Calculations on a Ge-on-Al substitution next to a Ca-on-Al substitution in alpha-aluminum(III) oxide (charge -1, spin 1/2, about C3 symmetry, nucleus: O with 4 Al at 1.82 to 2.00 Å, 4.23 Å from the atom with the most spin, mean of 3 alike) with HSE06 (remark: this charge is never the stable one) yield an isotropic ¹⁷O hyperfine constant A_iso of -5.98 MHz, a ¹⁷O anisotropic HFCC A_aniso (A∥ = A_iso + 2A_aniso) of -0.77 MHz, a ¹⁷O NQCC of 2.18 MHz, an electric field gradient asymmetry parameter of 0.75, a site spin magnetisation (Voronoi-cell integration) of 0.005 electrons and an integrated s spin density inside the atomic PAW sphere of 0.001 electrons.
Calculations on a H interstitial defect next to a W-on-Hf substitution in monoclinic hafnium(IV) oxide [P2₁/c] (charge 0, spin 1/2, about C1 symmetry, nucleus: O with 2 Hf at 2.04 to 2.14 Å, 1 W at 2.06 Å and 1 H at 2.07 Å, 2.06 Å from the atom with the most spin) with HSE06 yield an isotropic ¹⁷O hyperfine constant A_iso of 2.51 MHz, a ¹⁷O anisotropic HFCC A_aniso (A∥ = A_iso + 2A_aniso) of -5.60 MHz, a ¹⁷O NQCC of -3.63 MHz, an electric field gradient asymmetry parameter of 0.48, a site spin magnetisation (Voronoi-cell integration) of 0.037 electrons and an integrated p spin density inside the atomic PAW sphere of 0.012 electrons.